Formula; Space group; Theory; Result
C12H16F6N2O4V2; P-1; r2SCAN+rVV10; "electrons per atom (filled shells, N 2p) 2.9; band centre from the valence band top (filled shells, N 2p) -7.27 eV; electrons per atom (filled shells, H 1s) 0.5; band centre from the valence band top (filled shells, H 1s) -7.43 eV; electrons per atom (filled shells, V 3d) 2.9; band centre from the valence band top (filled shells, V 3d) -3.55 eV"
Ag2Sn3Se6 (silver tin selenide); C2/m; DFT-r2SCAN; "absorption of a small sphere in water (400 to 700 nm) 11 μm²/μm³; absorption of a small sphere in water (700 to 1350 nm) 8.6 μm²/μm³"
CePaSi2O8; I-4m2; DFT-r2SCAN; magnetisation 0.075 T
YRh3H6 (yttrium rhodium hydride); R32; DFT-r2SCAN; "permittivity at 633 nm (ε1) -1.6; permittivity at 633 nm (ε2) 13"
TiMn2B2 (titanium manganese boride); I4/mmm; DFT-r2SCAN; "mean Bader basin volume (Ti) 9.2 Å³; mean Bader basin volume (Mn) 10.3 Å³; mean Bader basin volume (B) 10.3 Å³"
La6Sb5Se; C2/m; r2SCAN+rVV10; "nearest neighbours (La–Se) 3.19 Å; nearest neighbours (La–Sb) 3.23 Å"
Sr3Ta2O8; R-3m; DFT-r2SCAN; energy of formation -3.21 eV per atom
Ca6AsP2N; P2_1/c; DFT-r2SCAN; energy of formation -1.22 eV per atom
CsRb2CuO2 (cesium rubidium copper oxide); Pnnm; r2SCAN+rVV10; volume 23.9 Å³ per atom
La3Ag3Au; Imm2; DFT-r2SCAN; "electrons per atom (filled shells, Au 5d) 9.6; band centre from the Fermi level (filled shells, Au 5d) -4.89 eV"
BiSb3O9; P2_1/m; DFT-r2SCAN; calculated least direct gap with spin-orbit coupling 2.70 eV
Sr-Ru-Ga compound SrRu2Ga5; Immm; DFT-r2SCAN; "permittivity at 633 nm (ε1) -6.7; permittivity at 633 nm (ε2) 16"